First-principles data

[HSE06] MgZn5S3Se3 (Cm), neutral Se monovacancy (site 1 of 3), 36-atom host supercell: mean outward shift of the defect site's first shell of neighbours = -0.231 Å, largest shift of a host atom = 0.615 Å
[r2SCAN] Mn2CoPtNi8 (P2/m), Ni-site Al (site 2 of 5), 6.25% Al doping: density of states within about 0.4 eV of the Fermi level = 0.781 states/eV per atom, spin polarisation near the Fermi level = -49.97 %, net spin moment of the cell = 29.04 μB, largest spin moment on one atom = 3.647 μB
[r2SCAN] PtTa2Se6, neutral Pt antisite on the Se site (site 2 of 3) in a sheet, 27-atom host supercell: height between the outermost atoms = 4.003 Å, mean outward shift of the defect site's first shell of neighbours = 0.073 Å, largest shift of a host atom = 0.135 Å
[HSE06] SrRuFeGe2 (I-4m2), Ge-site Ga, 10% Ga doping: density of states within about 0.4 eV of the Fermi level = 0.276 states/eV per atom, spin polarisation near the Fermi level = 15.11 %, net spin moment of the cell = 13.16 μB, largest spin moment on one atom = 3.071 μB
[r²SCAN+rVV10] thortveitite (Sc2Si2O7), Si-site vanadium, sublattice concentration 1/8 (remark: doubtful): calculated widest gap near the Fermi level = 2.701 eV
[PBEsol+D3(BJ)] CdHgZn2TeSe3 (Pm) (remark: doubtful: it includes the strain energy of another functional's geometry): energy of mixing from CdHgZn2Te4 and CdHgZn2Se4 in the Pm structure = 21.69 meV/atom
[HSE06] InGa3As4 (P3m1), In-site Pb, sublattice concentration 1/4: calculated widest gap near the Fermi level = 0.297 eV, calculated gap between filled and empty levels = 0.000 eV [measured: In0.25Ga0.75As (alloy, F-43m): band gap 1.18 eV (film, strained on GaAs, optical measurement)]
[PBEsol] InSn3, (0001) thin film, approximately 11 Å thick: lattice constant a = 6.660 Å, mean distance to the nearest neighbour = 3.262 Å, height between the outermost atoms = 8.418 Å
[PBEsol] La4Lu2IrTe2 (Amm2): energy of formation = -0.77 eV per atom
[MACE-MPA-0 (machine-learned potential)] Hf2AsP (R3m), neutral As monovacancy, 52-atom host supercell, chemical potentials taken from the elemental phases: defect formation energy = 3.25 eV
[HSE06] LaPtSb (P6_3mc), neutral La self-interstitial, 24-atom host supercell: density of states within about 0.4 eV of the Fermi level = 0.346 states/eV per atom
[HSE06] Cd4AsSe2I (100) (I-42m), t_film = 12.4 Å: mean distance to the nearest neighbour = 2.598 Å, distance between the film's outermost nuclei = 10.44 Å, shortest distance between two atoms = 2.460 Å
[GFN1-xTB (tight binding)] Ti2O3 (Immm), Ti-site Zr, 7.14% Zr doping: density of states within about 0.4 eV of the Fermi level = 1.355 states/eV per atom
[r²SCAN+D3(BJ)-ATM] Zr2TiCu (110) (P4/mmm), t_film = 4.3 Å: work function = 3.92 eV
[vdW-DF3-opt2] Sc2SnN, (11-20) thin film, ~10 Å thick, indexed on the ordered crystal's axes: work function = 3.41 eV
[EAM (force field)] Pt3Au2 (R-3m): volume = 16.7 Å³ per atom
[LDA] W2Mo (Cmcm), (001) surface, 4.5 Å film (remark: doubtful): density of states within about 0.2 eV of the Fermi level = 0.891 states/eV per atom
[r2SCAN] MnZrS3 (001) (P2_1/m), t_film = 14.4 Å: surface energy = 0.47 J/m²
[EAM (force field)] Pt4Au5 (I4/mmm) (remark: without LO-TO splitting): top optical phonon = 139 cm⁻¹
[r2SCAN] MgLaNi2Si2 (C2/m), Fe substituting for Ni, 1 in 8: lattice constant a = 7.108 Å, lattice constant b = 4.105 Å, lattice constant c = 7.007 Å, mean distance from the doped site to its 7 nearest neighbours = 2.477 Å, change in volume per atom = 0.481 %
[PBEsol] wolframite InTaO4 (001), t_film = 10.3 Å: surface energy = 1.43 J/m²
[r2SCAN] AlZrTaO6 (P4_2nm), neutral Ta monovacancy, 36-atom host supercell, chemical potentials taken from the elemental phases: defect formation energy = 17.73 eV
[PBEsol] Y6FeIn2 (P-62m), neutral In antisite on the Y site (14-fold site), 27-atom host supercell: largest shift of a host atom = 0.332 Å
[r²SCAN+rVV10] CaNi4O8 (R-3m), Cl substituting for O (site 1 of 2), 1 in 16: calculated gap between filled and empty levels = 0.000 eV